1. NiGeO<sub>3</sub> in #148, neutral oxygen vacancy: r2SCAN+U change in total cell magnetization due to one vacancy 0.00 μ_B
2. FePdSb6 in Pn-3, neutral Fe vacancy: DFT-r2SCAN change in total cell magnetization due to one vacancy 0.00 μ_B
3. TlPdLa in #189, neutral lanthanum vacancy: DFT-r2SCAN change in total cell magnetization due to one vacancy 0.00 μ_B
4. InAsSe in #62, neutral indium vacancy: r2SCAN+rVV10 change in total cell magnetization due to one vacancy 0.00 μ_B
5. tetragonal CdCu<sub>2</sub>GeSe<sub>4</sub>, neutral copper vacancy: DFT-r2SCAN change in total cell magnetization due to one vacancy 0.00 μ_B
6. NiTiTeO6 in P-31c, neutral oxygen vacancy defect (Vac_O): r2SCAN+U change in total cell magnetization due to one vacancy 0.00 μ_B
7. Hg<sub>3</sub>Rb<sub>2</sub>Te<sub>4</sub> in #60, neutral mercury vacancy: r2SCAN+rVV10 change in total cell magnetization due to one vacancy 0.00 μ_B
8. two-layer pseudowollastonite (CaSiO3) in C2/c, neutral Si vacancy: DFT-r2SCAN change in total cell magnetization due to one vacancy 2 μ_B
9. SrCuN in Pnma, neutral N vacancy: DFT-r2SCAN (remark: unsure) change in total cell magnetization due to one vacancy 0.00 μ_B
10. Rh<sub>17</sub>Cr<sub>12</sub> in #217, neutral chromium vacancy: DFT-r2SCAN change in total cell magnetization due to one vacancy 1.56 μ_B
11. La2NiO4 in P42/ncm, neutral O vacancy: r2SCAN+U change in total cell magnetization due to one vacancy 0.00 μ_B
12. Sr2RhZn in R3m, neutral Zn vacancy: DFT-r2SCAN change in total cell magnetization due to one vacancy 0.03 μ_B
13. Ti<sub>2</sub>ThO<sub>6</sub> in #15, neutral titanium vacancy: DFT-r2SCAN change in total cell magnetization due to one vacancy 2 μ_B
14. 6H-IrSrO<sub>3</sub>, neutral oxygen vacancy: DFT-PBEsol change in total cell magnetization due to one vacancy 0.00 μ_B
15. pseudowollastonite-type SrGeO3 in C2/c, neutral O vacancy: DFT-HSE06 change in total cell magnetization due to one vacancy 0.00 μ_B
16. Heusler AlMnPd<sub>2</sub>, neutral manganese vacancy: DFT-r2SCAN change in total cell magnetization due to one vacancy -4.02 μ_B